crystal & space group & method & remark & result \\
\hline
Cs$_3$CrO$_4$ & Pnma & r²SCAN+U & the magnetic order is undecided & net spin moment 0.12 μB/atom \\
CdNiF5 & C2/c & r²SCAN+U & - & density 4.93 g cm⁻³ \\
Cs$_3$Sc$_3$Mo$_2$S$_{10}$ & C2/m & r²SCAN+rVV10 & - & mean atomic volume 25.3 Å³/atom \\
Ta4W6Al5 & Cmmm & GGA-PBE & - & net spin moment 0.00 μB/atom \\